Within r²SCAN (VASP), substitutional O on the C site at the (5,3) triple Shockley stacking fault on the (0001) plane in silicon carbide (SiC) (space group P6_3mc) (4H polytype, Zhdanov numbers counted towards the Si face, charge 0, relative to its cubic site in the bulk) (remark: not checked against measurements; a lower structure may be missing) is found to have an E_site at d = 0.9 Å from the fault center (cation-face side, cubic layer) of -0.118 eV, a relative defect energy ΔE at a cubic (k) site 1.6 Å from the fault mid-plane towards the anion-polar face of -0.296 eV, a relative energy of the site with local hexagonal stacking 3.5 Å from the fault midplane on the cation-face side of 0.067 eV, a relative defect energy ΔE at a cubic (k) site 4.1 Å from the fault mid-plane towards the anion-polar face of -0.403 eV and a site energy at 14.2 Å from the fault center toward the anion face (hexagonal stacking) of 0.147 eV.